Calculated properties

Q: What does HISS + transition-state theory with a kT/h prefactor give for a regular Ga-O bond near the interface of Al2O3 on Ga-terminated GaAs(001) (0.6 Å into the amorphous Al2O3 from interface 1, the upper cation-terminated (001) face of GaAs against Al2O3, total charge 0, reaction: Ga-O + H2 → Ga-H + H-O) (remark: one path at one site in one model; not checked against measurements)?
A: The log10 of the forward rate constant (s⁻¹) from the ZPE-corrected barrier at 125 °C is 0.8, the log10 of the forward rate constant (s⁻¹) from the ZPE-corrected barrier at 400 °C is 6.0, the log10 k_−1 (k_−1 in s⁻¹, reverse step, ZPE-corrected) at 125 °C is 6.6 and the log10 k_−1 (k_−1 in s⁻¹, reverse step, ZPE-corrected) at 400 °C is 9.4.

Task: estimate the PBEsol on r2SCAN geometries result for substitutional Cu on the Ni site in amorphous Ni55W45 (averaged over sites) (remark: not checked against measurements; a learned potential made the glass).
Answer: substitutional defect formation energy (bulk Cu and bulk Ni reservoirs) 0.56 eV

Task: estimate the r2SCAN+rVV10 result for Zr(NMe2)4 adsorbed on bare anatase TiO2(101) (adsorbed without dissociation, 0.52/nm²) (remark: partly dissociated, with a bond stretched by over 18%).
Answer: net Bader charge of the adsorbate 0.46 e and vacuum level shift ΔE_vac due to adsorption -0.90 eV

Q: What does PBEsol on r2SCAN+rVV10 geometries give for anatase-phase TiO2 in which 4 Ga and 4 Ta replace Ti atoms in a cell of 8 formula units (lowest-energy configuration in the search, zero-stress geometry, symmetry P2/c, a ≤ b along the parent anatase axes) (remark: this method missed its lab check)?
A: The ion-clamped dielectric constant in the a direction is 4.48, the b-axis optical permittivity is 4.48 and the high-frequency dielectric constant along c is 4.50.

Task: estimate the HSE06 hybrid DFT result for a Ga monovacancy in IGZO (InGaZnO4) in P2/m (Ga and Zn ordered in rows, charge -2, spin 1/2, about Cs symmetry, nucleus: O with 3 In at 2.09 to 2.10 Å, 3.22 Å from the atom with the most spin) (remark: this charge is never the stable one; a lower, rearranged state exists; the state is in doubt).
Answer: ¹⁷O principal hyperfine coupling constant (smallest in magnitude) -1.39 MHz, ¹⁷O A-tensor eigenvalue of intermediate magnitude -1.44 MHz, largest-magnitude principal value of the ¹⁷O hyperfine tensor -11.9 MHz and core-polarization contribution to the ¹⁷O isotropic hyperfine coupling constant 2.81 MHz

Q: What does B2GP-PLYP-D3(BJ)//ωB97X-D3(BJ) give for the MoCl2 + Cl⁺ + 2e⁻ channel in the electron ionization of gas-phase MoCl3 (remark: not checked against measurements)?
A: The 0 K thermochemical limit for the reaction is 16.88 eV.

Task: estimate the r2SCAN meta-GGA result for indium replacing zinc at the intrinsic stacking fault on the (111) plane in zinc telluride (ZnTe) in F-43m (in the q = +1 charge state) (remark: not checked against measurements).
Answer: dopant segregation energy at the site closest to the fault plane, taken from the side of the polar fault with the lower dopant energy, negative values meaning segregation is favored -0.012 eV

Task: estimate the LAK on r2SCAN geometries result for an O atom (bonded to 3 In and 1 Ga; 3.85 Å from the defect) at an O vacancy holding two H (charge +2; as one H on metal and a hydroxyl; the missing O was bonded to 4 In; nearest metals In at 2.1 Å, In at 2.2 Å, In at 2.3 Å, In at 2.6 Å and In at 3.6 Å) in indium gallium oxide (amorphous, 2 In per 1 Ga) (remark: such values missed their lab check; a learned potential made the glass).
Answer: nuclear quadrupole coupling constant C_Q of ¹⁷O -1.74 MHz